Calculated properties

K2RuF2Cl4 (C2/m), neutral H interstitial, cell size N_atoms = 36 | r²SCAN | largest shift of a host atom 0.025 Å